* intermetallic Mn3Fe (Immm): DFT-r2SCAN mass per unit volume 7.28 g cm⁻³, ΔE vs. competing phases 47 meV/atom, atomisation energy per atom 3.54 eV/atom, DOS(E_F) 0.75 per eV per atom